r²SCAN on r²SCAN+rVV10 geometries run on unpassivated germanium (100) in the p(2×2) tilted-dimer structure, surface Ge atom (bonded to 2 Ge, and to O of the adsorbate; 0.8 Å below the adsorbate-free surface's top heavy atom) beside reacted N2O (split into N2 (with no bond to the surface) and O (on Ge)), surface concentration Γ = 0.78 nm⁻² (remark: other products may be lower; less sure, as electrons probably drifted into a level that the hole pulls down) finished: Bader charge of Ge (with the core hole, counting its charge) = 0.56 e